Simulation summary

r²SCAN predicts that LaCe3Pt16In4 (P-43m) has a cell volume per atom of 19 Å³/atom.
GGA-PBEsol predicts that Ti₄SiC₂S (P-6m2, hexagonal) has a cell volume per atom of 12 Å³/atom.
MACE-MPA-0 (machine-learned potential) predicts that Hf₃Co₄Si₄ (Immm, orthorhombic) has a cell volume per atom of 14 Å³/atom.
r²SCAN+rVV10 gives BaBi₂O₆ (P-31m, trigonal) a cell volume per atom of 17 Å³/atom.
GGA-PBEsol gives ScTiCo₂ (Fm-3m, cubic) a cell volume per atom of 14 Å³/atom.
GGA-PBEsol gives In₂GaNSb₂ (P3m1, trigonal) a cell volume per atom of 26 Å³/atom.
GGA-PBEsol gives CsKAcBiTe₄ (P2/m, monoclinic) a cell volume per atom of 41 Å³/atom.
GGA-PBEsol predicts that Cs₂IrFCl₅ (I4mm, tetragonal) has a cell volume per atom of 28 Å³/atom.